glassy ZrO2, one H2 molecule, at one cell's bottleneck, in a ring of 4 Zr and 4 O atoms, centred 1.55 Å from the nearest atom of the undisturbed glass, closest contact H to O 1.33 Å by PBE0-D3(BJ) on r²SCAN+rVV10 geometries (remark: not checked against measurements; a learned potential made the glass; for the intact gas, which may also react with the glass) -> permeation activation energy EP (maximum along the most favorable pathway through the glass, measured from the free gas) 1.58 eV, diffusion barrier (highest point on the lowest-barrier path through the glass, relative to the lowest-energy site) 1.60 eV
Si46N32C26H28 model of a-SiCN:H at 21 at% H, one Kr atom, at one cell's bottleneck, in a ring of 11 Si, 5 C and 6 N atoms, centred 1.73 Å from the nearest atom of the undisturbed glass, closest contact Kr to H 2.34 Å by r²SCAN on r²SCAN+rVV10 geometries (remark: not checked against measurements; the glass is a bond-switching model) -> permeation activation energy EP (maximum along the most favorable pathway through the glass, measured from the free gas) 1.44 eV
low-density a-SiO2, one CO2 molecule, at one cell's bottleneck, in a ring of 9 Si and 9 O atoms, centred 2.81 Å from the nearest atom of the undisturbed glass, closest contact O to O 2.72 Å by r²SCAN+rVV10 (remark: not checked against measurements; the glass is a bond-switching model) -> permeation activation energy EP (maximum along the most favorable pathway through the glass, measured from the free gas) -0.28 eV, diffusion barrier (highest point on the lowest-barrier path through the glass, relative to the lowest-energy site) 0.19 eV, ΔZPE (permeation barrier) 0.03 eV
a-SiC:H (42 at.% H, Si40C44H60), one N2 molecule, at one cell's bottleneck, in a ring of 9 Si and 9 C atoms, centred 1.51 Å from the nearest atom of the undisturbed glass, closest contact N to H 1.86 Å by rev-vdW-DF2 on r²SCAN+rVV10 geometries (remark: not checked against measurements; the glass is a bond-switching model; the top is approximate, as no saddle converged) -> permeation activation energy EP (maximum along the most favorable pathway through the glass, measured from the free gas) 1.99 eV, diffusion barrier (highest point on the lowest-barrier path through the glass, relative to the lowest-energy site) 2.32 eV
porous organosilicate glass (SiCOH) with two methyl groups to three Si (modelled as Si27C18O45H54), one N2 molecule by rev-vdW-DF2 on r²SCAN+rVV10 geometries (remark: not checked against measurements; the glass is a bond-switching model; in some cells a lower path may be missing, or the top is approximate, as no saddle converged, or what the saddle joins is unconfirmed) -> median of ETS − E_gas for permeation over 5 cells (TS: highest point of the easiest path through the glass, gas: free-gas reference state) -0.11 eV, median percolation barrier for diffusion through 5 glass cells, each measured from its deepest site 0.08 eV
amorphous SiOCN containing 11 atomic percent hydrogen (modeled as Si40O40N18C10H14), one CH4 molecule, at one cell's bottleneck, in a ring of 11 Si, 2 C, 2 N and 7 O atoms, centred 2.29 Å from the nearest atom of the undisturbed glass, closest contact H to H 1.88 Å by PBE0-D3(BJ) on r²SCAN+rVV10 geometries (remark: not checked against measurements; the glass is a bond-switching model) -> permeation activation energy EP (maximum along the most favorable pathway through the glass, measured from the free gas) 0.29 eV, diffusion barrier (highest point on the lowest-barrier path through the glass, relative to the lowest-energy site) 0.66 eV
glassy Al2O3, one H2 molecule, at one cell's bottleneck, in a ring of 4 Al and 4 O atoms, centred 1.73 Å from the nearest atom of the undisturbed glass, closest contact H to Al 1.83 Å by PBE0-D3(BJ) on r²SCAN+rVV10 geometries (remark: not checked against measurements; a learned potential made the glass) -> permeation activation energy EP (maximum along the most favorable pathway through the glass, measured from the free gas) 2.16 eV, diffusion barrier (highest point on the lowest-barrier path through the glass, relative to the lowest-energy site) 2.13 eV
glassy GeS2, one Ar atom, at one cell's bottleneck, in a ring of 9 Ge and 9 S atoms, centred 2.43 Å from the nearest atom of the undisturbed glass, closest contact Ar to S 3.12 Å by rev-vdW-DF2 on r²SCAN+rVV10 geometries (remark: not checked against measurements; a learned potential made the glass; the top is approximate, as no saddle converged) -> permeation activation energy EP (maximum along the most favorable pathway through the glass, measured from the free gas) 0.32 eV, diffusion barrier (highest point on the lowest-barrier path through the glass, relative to the lowest-energy site) 0.57 eV